Calculated properties

Compound & Space group & System & Method & Remark & Result \\
\hline
trigonal Pt$_4$SSe$_5$Te$_2$ & P3m1, trigonal & Se-site P (site 1 of 5), 1-in-15 replacement & rVV10 & - & substitutional energy 0.25 eV \\
orthorhombic Y$_4$ZnGa$_3$ & Imm2, orthorhombic & - & DFT-PBEsol & - & electronic DOS in a window of about ±0.2 eV centered on the Fermi energy 0.968 states/eV per atom \\
roquesite (CuInS$_2$) & - & In-site Pd, 1-in-8 replacement & N12 & doubtful: it includes the strain energy of another functional's geometry & substitutional energy 1.78 eV \\
bridgmanite (MgSiO3) & Pnma & Ta substituting for Mg, 1 in 8 & PBEsol+SOC & doubtful: the moment doesn't fit the electron count, so bands are partly filled on this k-mesh & total magnetic moment per cell 1.527 μB; largest on-site spin moment 1.039 μB; largest magnitude of the atomic orbital moment μ$_L$ 0.251 μB \\
tetragonal TiNb$_2$Ga$_2$ (101) & P4/mbm, tetragonal & 12.4 Å thin film & optB88-vdW & - & workfunction 4.15 eV \\
tetragonal Sc$_3$Ir$_2$Zn & P4/mmm, tetragonal & - & MACE-MPA-0 (machine-learned potential) & - & volume 17.4 Å³/atom \\
In6AlSb7 & Cm & Pb substituting for In (site 4 of 6), 1 in 18 & BEEF-vdW & doubtful: it includes the strain energy of another functional's geometry & substitutional energy 0.78 eV \\
rhombohedral BaMgPdAl (11$\bar{2}$0) & R3m, rhombohedral & 11.2 Å thin film & DFT (r2SCAN) & - & avg. NN distance r$_{NN}$ 2.787 Å; slab thickness d between the centres of the outermost atoms 9.730 Å; separation of the closest pair of atoms 2.483 Å \\
tetragonal ReOCl$_4$ & I4, tetragonal & - & optB88-vdW & - & largest on-site spin moment 0.679 μB \\
tetragonal LaRhPdP$_2$ (100) & P4/nmm, tetragonal & 6.3 Å thin film & r²SCAN+SOC & - & surface energy σ 1.26 J/m2 \\
Mn2GeBr6 & C2/m & - & rMS-RPBEl & - & largest on-site spin moment 4.519 μB \\
trigonal LuRhSn & P31m, trigonal & neutral Rh antisite on the Sn site, 27-atom simulation cell, with respect to the elemental phases & r²SCAN+SOC & doubtful: it includes the strain energy of another functional's geometry & formation energy 1.28 eV \\